## CaYRu2In4 (Amm2)
r2SCAN results
volume: 21.9 Å³ per atom

## Rb3Ho(AsO4)2 (P-3m1)
r²SCAN shifted to the HSE06 gap results
refractive index at 589 nm (across c): 1.68
refractive index at 589 nm (along c): 1.69